Calculated properties

compound & space group & theory & remark & effective mass of electrons [m_0] \\
\hline
C₂₂H₃₂Te₄ & P-1, #2 & rVV10 & doubtful: the gap is so narrow that the bands may be inverted & 2.06 \\